RPBE on rescaled r2SCAN geometries predicts that a freestanding 0.55-nm-thick (001)-oriented thin film of HfSi2 (Cmcm) (3 atomic layers, 300 K, current along [100]) (remark: not checked against measurements) has a conductance per unit width in the ballistic limit (Fermi energy shifted by -0.2 eV) of 4.69 G₀/nm, a conductance per unit width in the ballistic limit (Fermi energy shifted by -0.1 eV) of 4.95 G₀/nm, a conductance per unit width in the ballistic limit (Fermi energy shifted by +0.1 eV) of 5.73 G₀/nm and a conductance per unit width in the ballistic limit (Fermi energy shifted by +0.2 eV) of 5.48 G₀/nm.
r2SCAN on r2SCAN+rVV10 geometries predicts that one H2 molecule in GeO2 in the amorphous state (at one cell's bottleneck, in a ring of 9 Ge and 9 O atoms, centred 2 Å from the nearest atom of the undisturbed glass, closest contact H to O 2.09 Å) (remark: not checked against measurements; a learned potential made the glass) has an E_a for permeation (highest transition state on the easiest route through the glass vs. the free gas) of 0.64 eV and a bottleneck energy of the easiest diffusion path through the glass, relative to the most stable site of 0.70 eV.
r2SCAN ΔSCF on r2SCAN+rVV10 geometries gives an O atom (in OH; bonded to H, and to Ge of the surface) of the adsorbed product of the step H2O → OH* + H* (H2O dissociates at a bond to H) on clean Ge(100)-p(2×2) surface with asymmetric dimers (coverage 0.78 per nm²) (remark: the product may have lower forms) an O 1s core-level binding energy (CLBE, from the surface's pre-adsorption vacuum level, aligned to one measured peak) of 536.07 eV.
LDA + Kubo-Greenwood on PBEsol geometries gives randomly placed Al atoms on Si sites in TiSi2 (Fddd) (2.9 per 100 lattice sites, or 4% of the Si sites, atoms at rest, averaged over directions) (remark: the extrapolation to zero broadening is over 20% unsure; may be somewhat high, as the method gives the perfect crystal a resistivity too) an electrical resistivity in the T → 0 limit of 8.9 uOhm cm and a residual electrical resistivity normalized by defect concentration of 3.1 μΩ cm per % of sites.
RPBE//rev-vdW-DF2 gives the surface reaction AlH(CH3)2(ad) → AlH(CH3)(ad) + CH3(ad) on Al-terminated Al3Ta(110) after deposition of 17.2 Al atoms/nm² (1.4 nm² cell) (remark: this method puts whole depositions too far uphill; the surface itself rearranges) a reaction energy at infinite separation of the adsorbed species of 0.19 eV.
LAK on r2SCAN geometries predicts that an O atom (bonded to 4 In; 2.93 Å from the defect) at an O vacancy (charge +2; the missing O was bonded to 2 In and 1 Ga; nearest metals Ga at 2.1 Å, In at 2.2 Å, In at 2.3 Å, In at 3.2 Å and Zn at 3.3 Å) in amorphous InGaZnO_x (In/Ga/Zn molar ratio 3/1/1) (remark: such values missed their lab check; a learned potential made the glass; includes a lasting rearrangement of the glass) has a ¹⁷O C_Q of 1.78 MHz.
HSE06 ΔSCF on r2SCAN+rVV10 geometries gives a C atom (in C2H6N; bonded to 3 H and N; one of 2 alike) of reacted Hf(NMe2)4 (split into C6H17HfN3 (on N and Si), H (on N) and C2H6N (on Si)) on bare β-Si3N4(10-10) (coverage 0.76 per nm²) (remark: not checked against measurements; other products may be lower) a core-level C 1s binding-energy shift relative to C bonded to 3 H and N in gaseous Hf(NMe2)4, a mean over 8 such atoms of 0.67 eV.
HSE06 on r2SCAN geometries gives an O atom (bonded to 2 In and 2 Zn; 3.77 Å from the defect) at an O vacancy holding two H (charge +2; as one H on metal and a hydroxyl; the missing O was bonded to 3 In and 1 Zn; nearest metals In at 2.1 Å, In at 2.1 Å, In at 2.6 Å, Zn at 2.9 Å and In at 3.2 Å) in amorphous InZnO_x (In/Zn = 2/1) (remark: such values missed their lab check; a learned potential made the glass) a ¹⁷O C_Q of 1.37 MHz.
harmonic transition-state theory on r2SCAN+rVV10//rev-vdW-DF2 gives WCl5* → WCl4* + Cl* on W-precovered, Si-terminated tetragonal WSi2(112) (18.5 W/nm²) (1.24 nm² cell) (remark: the same calculation in rev-vdW-DF2 missed its lab check on clean surfaces' barriers; an adsorbed state may be short-lived; it may split as it lands; the layer is metastable; the saddle is mainly another motion than the bond's breaking; may be too fast, as any rise to the separated fragments isn't counted; further bonds break past the saddle) a log10(k_f/s⁻¹) at 200 °C of 12.1, a log10(k_f/s⁻¹) at 300 °C of 12.2 and a log10(k_f/s⁻¹) at 400 °C of 12.3.
HSE06 on r2SCAN geometries predicts that a Ga atom (bonded to 4 O at 1.81 to 1.87 Å) in amorphous InGaO_x (In/Ga = 1/1) (defect-free, quenched sample 7) (remark: such values missed their lab check; a learned potential made the glass) has a gallium-71 quadrupolar coupling C_Q of 18.2 MHz.
G0W0@r2SCAN + r2SCAN relaxation energies predicts that Pt on Ga's site in Ga3AlP4 (P-43m) (an ordered alloy) (remark: spin-orbit coupling matters here, and is left out; less sure for a partly filled d or f shell; a charge may not be stable; a doubtful quasiparticle; not converged with the cell's size; not checked against measurements) has an ε(2+/1+) − E_v of 0.14 eV.
GGA-PBEsol gives the band of the bend of OH bonded to Al and Hf (the higher in wavenumber of 2 such; one mode per cell) at the reacting site after the step O-H* + Hf(NMe2)4 → O-Hf(NMe2)3* + HNMe2 on (10-10) surface of AlN with one OH group bonded to each outermost aluminum and one hydrogen atom to each outermost nitrogen (0.9 nm² cell) (remark: not checked against measurements; the product may have lower forms; rough, from few k-points) an infrared band strength per cell, summed over the two in-plane axes of 170 km/mol.
DD-PBE0 on HSE06 geometries gives Cl on O's site next to Sr on Zr's site in monoclinic ZrO2 (P21/c) (charge -2, spin 1/2, on the O site with 3 Zr at a mean 2.09 Å, about C1 symmetry) an integrated spin density summed over all Cl sites of 0.01 electrons, an integrated spin density summed over all O sites of 0.28 electrons, an integrated spin density summed over all Sr sites of 0.00 electrons and an integrated spin density summed over all Zr sites of 0.71 electrons.
HSE06 ΔSCF gives an added Ti atom (bonded to 5 O at 1.74 to 2.08 Å; 2.3 Å into the amorphous In3GaZn2O8 from the interface) at Ti on In's site with added H (charge +2; 1.9 Å into the amorphous In3GaZn2O8 from the interface) in a stack of a-Al2O3/a-In3GaZn2O8 stack (remark: atoms' shifts narrowly missed their lab check; one small model of the interface) a XPS binding energy of Ti 2p3/2 from the valence-band edge of amorphous In3GaZn2O8, with single-line calibration to experiment of 456.07 eV.
rev-vdW-DF2 predicts that Al(CH3)3* + MoF6* → Al(CH3)3F* + MoF5* on Mo(111) (remark: this method missed its lab check; the path may rise further; a lower minimum lies just before the saddle; only an estimate, as no saddle converged; further bonds break past the saddle) has a transition-state energy relative to the separately adsorbed reactants of 0.12 eV.
r2SCAN on r2SCAN+rVV10 geometries predicts that an O atom (in HO2; bonded to H and O, and to Hf of the surface; donating an H bond to O) of reacted H2O2 (split into HO2 (on Hf) and H (on O)) on pristine (001) facet of m-HfO2 (coverage 0.95 per nm²) (remark: the surface is metastable, as it has a lower form; other products may be lower; less sure, as electrons probably drifted into a level that the hole pulls down) has a q_Bader(O) with the core hole (hole charge included) of -0.49 e and an adsorbate's uptake of Bader electrons in response to core ionisation (overstates the charge transfer) of 0.37.